Formula, Symmetry, System, Theory, Remark, Result
alpha-aluminum(III) oxide, R-3c, "Si_Al–Cl_O complex, +1 charge state, S = 1/2, symmetry close to C1", PBEsol on HSE06 geometries, this charge is never the stable one, combined contribution of all aluminum atoms to the net spin magnetisation 0.06 electrons; combined contribution of all chlorine atoms to the net spin magnetisation 0.11 electrons; combined contribution of all oxygen atoms to the net spin magnetisation 0.36 electrons; combined contribution of all silicon atoms to the net spin magnetisation 0.48 electrons
aluminium nitride, -, "Ti_Al–Mg_Al complex, Q = +1, S = 1/2, point group ~Cs", PBEsol on HSE06 geometries, -, combined contribution of all aluminum atoms to the net spin magnetisation 0.02 electrons; combined contribution of all magnesium atoms to the net spin magnetisation 0.02 electrons; combined contribution of all nitrogen atoms to the net spin magnetisation 0.96 electrons; combined contribution of all titanium atoms to the net spin magnetisation 0.00 electrons